Simulation summary

trigonal divanadium nitride (V₂N) in P-31m, copper at the vanadium position
functional: PBEsol on r2SCAN geometries
remark: not checked against measurements
solution energy of Cu relative to bulk Cu and bulk V: 2.81 eV

W2N in I41/amd, interstitial Cu
functional: optB86b-vdW on r2SCAN geometries
remark: not checked against measurements; the host's order may not be its lowest; it pushes an atom of N off its site
E_sol(Cu) vs. bulk Cu: 3.96 eV

amorphous SiO₂ structure of typical density obtained via bond-switching moves, one CH4 molecule, at one cell's lowest site, centred 3.2 Å from the nearest atom of the undisturbed glass, closest contact H to O 2.65 Å
functional: PBE0-D3(BJ) on r2SCAN+rVV10 geometries
remark: not checked against measurements; the glass is a bond-switching model
energy of solution from the gas phase (negative if energetically favourable): -0.35 eV

interstitial Sc in amorphous SiO₂, charge +1, Fermi level at mid-gap, mean over cells' lowest sites
functional: DFT (r2SCAN)
remark: not checked against measurements; a learned potential made the glass
incorporation energy with respect to bulk Sc: -0.87 eV
dissolution energy with respect to a free Sc atom: -4.88 eV

Mg_i in a-Si:H ([H] = 10 at.%), charge +2, Fermi level at mid-gap, mean over cells' lowest sites
functional: DD-PBE0 on r2SCAN geometries
remark: not checked against measurements; a learned potential made the glass; the glass settled further in some cells
dissolution energy with respect to a free Mg atom: -1.03 eV

interstitial W in amorphous Ti₄₂Si₈N₅₀, relaxed from the largest voids, mean over sites
functional: RPBE on r2SCAN geometries
remark: not checked against measurements; a learned potential made the glass; the glass settled further at some sites
incorporation energy with respect to bulk W: 1.11 eV

TiSi2 in Fddd, Hf on Ti's site
functional: RPBE on r2SCAN geometries
remark: not checked against measurements
solution energy of Hf relative to bulk Hf and bulk Ti: 0.35 eV

cubic copper (Cu) in Fm-3m, He–vacancy complex, He next to 12 Cu, including the vacancy's formation, He taken from He gas
functional: DFT (r2SCAN)
remark: not checked against measurements
heat of solution without zero-point correction: 2.73 eV
ZPE-corrected solution energy: 2.80 eV

hexagonal tantalum diboride (TaB₂) in P6/mmm, aluminum interstitial defect
functional: optB86b-vdW on r2SCAN geometries
remark: not checked against measurements; it pushes an atom of B off its site
E_sol(Al) vs. bulk Al: 7.92 eV

hexagonal hafnium (Hf) in P6₃/mmc, O–vacancy complex, O next to 5 Hf, including the vacancy's formation, O taken from O2 gas
functional: r2SCAN+rVV10 on rescaled r2SCAN geometries
remark: not checked against measurements; a site further from the vacancy may bind it more
heat of solution without zero-point correction: -3.55 eV
heat of solution with the ZPE correction calculated in r2SCAN: -3.52 eV

tetragonal copper dialuminide (CuAl₂) in I4/mcm, bromine interstitial defect, most stable site, Br next to 4 Al and 4 Cu, host Al displaced off the lattice sites, Br taken from Br2 gas
functional: PBEsol on rescaled r2SCAN geometries
remark: not checked against measurements; the small cell strains the interstitial, raising its energy
heat of solution without zero-point correction: 2.32 eV
heat of solution with the ZPE correction calculated in r2SCAN: 2.34 eV

NbN in P-6m2, Cu on Nb's site, rich limits set by the pure elements or spontaneous vacancies, ignoring other compounds
functional: optB86b-vdW on r2SCAN geometries
remark: not checked against measurements
solution energy of Cu under Nb-rich conditions, relative to bulk Cu: 3.98 eV
solution energy of Cu under N-rich conditions, relative to bulk Cu: 1.31 eV

cubic tungsten (W) in Im-3m, P–vacancy complex, P next to 14 W, including the vacancy's formation, P taken from PH3 with release of H2
functional: r2SCAN+rVV10 on rescaled r2SCAN geometries
remark: not checked against measurements
heat of solution without zero-point correction: 1.25 eV
heat of solution with the ZPE correction calculated in r2SCAN: 1.04 eV

interstitial Ir in amorphous Si₃N₄, charge -1, Fermi level at mid-gap, mean over cells' lowest sites
functional: PBEsol on r2SCAN geometries
remark: not checked against measurements; a learned potential made the glass; the guest binds to a flaw of the glass in some cells; the glass settled further in some cells; this method may prefer other sites
incorporation energy with respect to bulk Ir: 1.90 eV
dissolution energy with respect to a free Ir atom: -6.48 eV

methyl-terminated OSG (SiCOH) with Me/Si ≈ 0.33 (Si₃₀C₁₀O₅₅H₃₀ cell), one triplet O2 molecule, at one cell's lowest site, centred 2.93 Å from the nearest atom of the undisturbed glass, closest contact O to H 2.85 Å
functional: PBE0-D3(BJ) on r2SCAN+rVV10 geometries
remark: not checked against measurements; the glass is a bond-switching model; the search can miss sites where the gas takes an electron or reacts
energy of solution from the gas phase (negative if energetically favourable): -0.19 eV

single La interstitial in a-C:H with 36% H content, charge +1, Fermi level at mid-gap, mean over cells' lowest sites
functional: PBEsol on r2SCAN geometries
remark: not checked against measurements; the glass is a bond-switching model; the glass settled further in some cells
incorporation energy with respect to bulk La: 0.64 eV
dissolution energy with respect to a free La atom: -4.11 eV

TiAl in P4/mmm, B trapped at a vacancy of Ti, B next to 4 Ti and 8 Al, including the vacancy's formation, B taken from B2H6 with release of H2, removed Ti referred to the pure element
functional: PBEsol on rescaled r2SCAN geometries
remark: not checked against measurements; run without spin, though r2SCAN would give the crystal moments
heat of solution without zero-point correction: 1.73 eV

interstitial Sb in amorphous Al₂O₃, charge +3, Fermi level at mid-gap, mean over cells' lowest sites
functional: r2SCAN+rVV10 on r2SCAN geometries
remark: not checked against measurements; a learned potential made the glass
incorporation energy with respect to bulk Sb: 3.44 eV
dissolution energy with respect to a free Sb atom: 0.65 eV

tetragonal N₅Ta₄ in I4/m, cobalt at the tantalum position, rich limits set by the pure elements or spontaneous vacancies, ignoring other compounds
functional: DFT (r2SCAN)
remark: not checked against measurements
solution energy of Co under Ta-rich conditions, relative to bulk Co: 2.56 eV
solution energy of Co under N-rich conditions, relative to bulk Co: 0.60 eV

phosphosilicate glass with one P to eight Si (modelled as Si32P4O74), one H2 molecule, at one cell's lowest site, centred 2.97 Å from the nearest atom of the undisturbed glass, closest contact H to O 2.61 Å
functional: PBE0-D3(BJ) on r2SCAN+rVV10 geometries
remark: not checked against measurements; the glass is a bond-switching model
energy of solution from the gas phase (negative if energetically favourable): -0.14 eV

a-Si:H with C_H = 10 at.% (simulation cell: H₁₂Si₁₀₈), one NO molecule, at one cell's lowest site, centred 2.74 Å from the nearest atom of the undisturbed glass, closest contact O to H 2.59 Å
functional: rev-vdW-DF2 on r2SCAN+rVV10 geometries
remark: not checked against measurements; a learned potential made the glass; the search can miss sites where the gas takes an electron or reacts; for the intact gas, which may also react with the glass
energy of solution from the gas phase (negative if energetically favourable): -0.51 eV

hexagonal AlCTi₂ in P6₃/mmc, boron trapped by the titanium vacancy, B next to 3 C, including the vacancy's formation, B taken from α-rhombohedral B, removed Ti referred to the pure element
functional: PBEsol on rescaled r2SCAN geometries
remark: not checked against measurements
heat of solution without zero-point correction: 3.84 eV

one Al atom incorporated in the a-SiC:H network with 42% H, charge +3, Fermi level at mid-gap, mean over cells' lowest sites
functional: HSE06 on r2SCAN geometries
remark: not checked against measurements; the glass is a bond-switching model
dissolution energy with respect to a free Al atom: 1.93 eV

tetragonal molybdenum disilicide (MoSi₂) in I4/mmm, copper at the molybdenum position
functional: RPBE on r2SCAN geometries
remark: not checked against measurements; may not be converged with the cell's size
solution energy of Cu relative to bulk Cu and bulk Mo: 3.09 eV